First-principles data

| Crystal | Symmetry | System | Method | Remark | Result |
|---|---|---|---|---|---|
| 1T-HfTe₂ | - | Nb atom occupying a Hf lattice site, 1/9 substitution | SOGGA | doubtful: it includes the strain energy of another functional's geometry | energy of substitution 1.2 eV |
| PtLi₂F₆ | P4₂/mnm | neutral H in an interstitial position, pure-element reservoirs, 36-atom supercell | N12 | doubtful: it includes the strain energy of another functional's geometry | E_f 0.5 eV |
| Fe₈Nb₃Y | P3m1 | neutral Nb-on-Fe antisite (next to 6 Fe, 4 Nb and 2 Y), calculated in a cell of 36 atoms | PBEsol | - | D(E) averaged from about 0.4 eV below to about 0.4 eV above EF 1.262 states/eV per atom; spin polarisation near the Fermi level -9.87 %; net μ_spin per cell 18.68 Bohr magnetons; largest local magnetic moment (spin contribution) 1.313 Bohr magnetons |
| Al₅InSc₆ | Immm | - | mBEEF | - | D(E) averaged from about 0.4 eV below to about 0.4 eV above EF 0.485 states/eV per atom |
| Sn₂AuPtSr | P4/nmm | - | r²SCAN+rVV10 | doubtful | D(E) averaged from about 0.2 eV below to about 0.2 eV above EF 0.355 states/eV per atom |
| InSb-IV | Cmcm | Ti atom occupying an In lattice site (site 1 of 2), 1/12 substitution | PET-OMAD-S (machine-learned potential) | - | energy of substitution 0.2 eV |
| Ta5Mo4 | I4/mmm | (100) surface, 4.8 Å film | HSE06 | - | D(E) averaged from about 0.2 eV below to about 0.2 eV above EF 0.652 states/eV per atom |
| double perovskite ReCaBa₂O₆(100) slab | I4/m | 11.8-Å-thick slab | HSE06 | - | D(E) averaged from about 0.2 eV below to about 0.2 eV above EF 0.360 states/eV per atom |
| Bi₂GeO₅ | Cm | Cl atom occupying an O lattice site (site 3 of 4), 1/20 substitution | HSE06 | - | energy of substitution 2.1 eV |
| AlGaRhRuTa₂ | Amm2 | - | BEEF-vdW | - | D(E) averaged from about 0.4 eV below to about 0.4 eV above EF 0.485 states/eV per atom |
| Al₆Ga₂N₇P | P3m1 | - | PBEsol | - | elastic stiffness coefficient c33 307.7 GPa; elastic stiffness coefficient c44 71.05 GPa; Poisson's ratio (Hill) 0.285; estimated Vickers hardness (empirical correlation) 12.96 GPa |
| AlIrFeMn | R3m | Pt atom occupying a Fe lattice site, 1/8 substitution | optB86b-vdW | doubtful: it includes the strain energy of another functional's geometry | energy of substitution -0.6 eV |